Calculated properties

a collision-limit estimate on r2SCAN-D4//PBE0-D3(BJ) run on gas-phase reaction [Cd(OMe)2]2 → 2 Cd(OMe)2 (remark: not checked against measurements) finished: log10(k∞,max/s⁻¹) at 200 °C = 2.2, log10(k∞,max/s⁻¹) at 300 °C = 5.1, log10(k∞,max/s⁻¹) at 400 °C = 7.0
a collision-limit estimate on ωB97M(2)//PBE0-D3(BJ) run on gas-phase reaction TiBr → Ti + Br (remark: not checked against measurements; a ground state's spin is unsure) finished: log10(k∞,max/s⁻¹) at 200 °C = -24.5, log10(k∞,max/s⁻¹) at 300 °C = -17.7, log10(k∞,max/s⁻¹) at 400 °C = -12.9
a collision-limit estimate on r2SCAN-D4//PBE0-D3(BJ) run on gas-phase reaction AuMe(PMe3) → AuMe + PMe3 (remark: not checked against measurements) finished: log10(k∞,max/s⁻¹) at 200 °C = -4.3, log10(k∞,max/s⁻¹) at 300 °C = -0.5, log10(k∞,max/s⁻¹) at 400 °C = 2.2
a collision-limit estimate on ωB97M(2)//PBE0-D3(BJ) run on gas-phase reaction SiI4 → SiI3 + I (remark: not checked against measurements) finished: log10(k∞,max/s⁻¹) at 200 °C = -12.6, log10(k∞,max/s⁻¹) at 300 °C = -7.3, log10(k∞,max/s⁻¹) at 400 °C = -3.5
a collision-limit estimate on r2SCAN-D4//PBE0-D3(BJ) run on gas-phase reaction PH2(iPr) → PH2 + iPr (remark: not checked against measurements) finished: log10(k∞,max/s⁻¹) at 200 °C = -8.6, log10(k∞,max/s⁻¹) at 300 °C = -3.8, log10(k∞,max/s⁻¹) at 400 °C = -0.5
a collision-limit estimate on ωB97M-V//PBE0-D3(BJ) run on gas-phase reaction BMe2(NiPr2) → BMe2 + NiPr2 (remark: not checked against measurements) finished: log10(k∞,max/s⁻¹) at 200 °C = -34.4, log10(k∞,max/s⁻¹) at 300 °C = -24.7, log10(k∞,max/s⁻¹) at 400 °C = -18.0
a collision-limit estimate on r2SCAN-D4//PBE0-D3(BJ) run on gas-phase reaction SiF3(NMe2) → SiF2(NMe2) + F (remark: not checked against measurements) finished: log10(k∞,max/s⁻¹) at 200 °C = -55.0, log10(k∞,max/s⁻¹) at 300 °C = -42.4, log10(k∞,max/s⁻¹) at 400 °C = -33.5
a collision-limit estimate on r2SCAN-D4//PBE0-D3(BJ) run on gas-phase reaction Ti(C5Me5)F3 → Ti(C5Me5)F2 + F (remark: not checked against measurements) finished: log10(k∞,max/s⁻¹) at 200 °C = -44.8, log10(k∞,max/s⁻¹) at 300 °C = -34.0, log10(k∞,max/s⁻¹) at 400 °C = -26.4
a collision-limit estimate on PBE0-D3(BJ) run on gas-phase reaction CH2Br2 → CH2Br + Br (remark: not checked against measurements) finished: log10(k∞,max/s⁻¹) at 200 °C = -12.2, log10(k∞,max/s⁻¹) at 300 °C = -7.0, log10(k∞,max/s⁻¹) at 400 °C = -3.4
a collision-limit estimate on ωB97M-V//PBE0-D3(BJ) run on gas-phase reaction Ir(dmp)3 → Ir(dmp)2 + dmp, dmp: 3-dimethylaminopropyl (remark: not checked against measurements) finished: log10(k∞,max/s⁻¹) at 200 °C = -9.1, log10(k∞,max/s⁻¹) at 300 °C = -3.5, log10(k∞,max/s⁻¹) at 400 °C = 0.4
a collision-limit estimate on r2SCAN-D4//PBE0-D3(BJ) run on gas-phase reaction Mn(triaz)2 → Mn(triaz) + triaz, triaz: 1,3-diisopropyltriazenido (remark: not checked against measurements) finished: log10(k∞,max/s⁻¹) at 200 °C = -18.8, log10(k∞,max/s⁻¹) at 300 °C = -11.8, log10(k∞,max/s⁻¹) at 400 °C = -6.9
a collision-limit estimate on CCSD(T)//PBE0-D3(BJ) run on the gas-phase reaction MoCl5(NEt2) → MoCl5 + NEt2 (remark: not checked against measurements) finished: log10(k∞,max/s⁻¹) at 200 °C = 2.1, log10(k∞,max/s⁻¹) at 300 °C = 5.2, log10(k∞,max/s⁻¹) at 400 °C = 7.3
a collision-limit estimate on ωB97M-V//PBE0-D3(BJ) run on gas-phase reaction SnCl3(NMe2) → SnCl3 + NMe2 (remark: not checked against measurements) finished: log10(k∞,max/s⁻¹) at 200 °C = -7.3, log10(k∞,max/s⁻¹) at 300 °C = -2.6, log10(k∞,max/s⁻¹) at 400 °C = 0.7
a collision-limit estimate on CCSD(T)//PBE0-D3(BJ) run on gas-phase reaction AlF3(py) → AlF3 + pyridine, py: pyridine (remark: not checked against measurements) finished: log10(k∞,max/s⁻¹) at 200 °C = -1.8, log10(k∞,max/s⁻¹) at 300 °C = 1.6, log10(k∞,max/s⁻¹) at 400 °C = 4.0
a collision-limit estimate on ωB97M(2)//PBE0-D3(BJ) run on the gas-phase reaction FeCp(SiH3)(CO)2 → FeCp(CO)2 + SiH3 (remark: not checked against measurements; far from the other functionals) finished: log10(k∞,max/s⁻¹) at 200 °C = -18.3, log10(k∞,max/s⁻¹) at 300 °C = -11.8, log10(k∞,max/s⁻¹) at 400 °C = -7.2
a collision-limit estimate on ωB97M-V//PBE0-D3(BJ) run on the gas-phase reaction ZrI3 → ZrI2 + I (remark: not checked against measurements; a ground state's spin is unsure) finished: log10(k∞,max/s⁻¹) at 200 °C = -21.2, log10(k∞,max/s⁻¹) at 300 °C = -14.5, log10(k∞,max/s⁻¹) at 400 °C = -9.8